Calculated properties

- H adatom on the Mo(110) surface with an initial H areal density of 11.4 nm⁻², slab area 1.75 × 10⁻¹⁴ cm² per cell: optB88-vdW//rev-vdW-DF2 (remark: the same calculation in rev-vdW-DF2 missed its lab check on clean surfaces) formation energy (against H2(g)) -0.68 eV
- perovskite SrHfO₃ with 2 N substituting for O and 1 O vacancy per 8 formula units, 0 K clamped monodomain response, lowest-energy atomic arrangement found, zero-stress geometry in P1, axes a_pc ≤ b_pc ≤ c_pc: r2SCAN+rVV10 with PBEsol's Born charges and ε∞ (remark: this method missed its lab check) lowest principal static permittivity 23.4, middle principal static permittivity 26.2, highest principal static permittivity 30.7
- pristine TiN (100) facet, Cl atom (bonded to Mo, and to Ti of the surface; one of 4 alike) of intact adsorbed MoCl5, θ = 0.86 nm⁻²: RPBE ΔSCF on r2SCAN+rVV10 geometries (remark: its lab check passed, but had no case like this; may be in another magnetic state) core-level Cl 2p3/2 binding energy (from the Fermi level, calibrated to one measured line) 198.66 eV
- Si, tungsten on a lattice site (W_Si): r2SCAN with HSE06 band edges (remark: spin-orbit coupling matters here, and is left out; less sure for a partly filled d or f shell; a charge may not be stable) transition level above valence band (0/-1) 1.09 eV, transition level below conduction band (0/-1) 0.05 eV
- HfO₂:Si (Pca2₁, Si on 6.25% of cation sites), (111)-oriented film, ε = 0% (biaxial), one Hf₃₀Si₂O₆₄ special quasirandom structure, monodomain, x1 along the long cell axis, x3 along P referenced to fluorite: PBEsol (remark: not checked against measurements) piezoelectric constant e33 -1.92 C/m², piezoelectric constant e31 -2.49 C/m², piezoelectric constant e32 -1.59 C/m², piezoelectric constant e15 -0.61 C/m², piezoelectric constant e24 0.83 C/m²
- LiF surface with (100) orientation, reaction Li* + F* + NH3(g) → Li vacancy + LiF(NH3)(g) at a top Li atom (originally bonded to 5 F), periodic surface cell, 1.18 nm² in area: r2SCAN+rVV10 (remark: not checked against measurements) overall reaction energy per atom removed 3.33 eV
- the gas-phase dissociative ionization e⁻ + GeH3(iBu) → GeH3 + iBu⁺ (rearranged) + 2 e⁻: r2SCAN-D4//ωB97X-D3(BJ) (remark: not checked against measurements) thermochemical threshold energy at 0 K 9.40 eV
- isolated Ru adatom on strained W(110) (in-plane ε_xx = ε_yy = −1.5%): PBEsol (remark: not checked against measurements) hopping diffusion barrier in the easiest direction 0.890 eV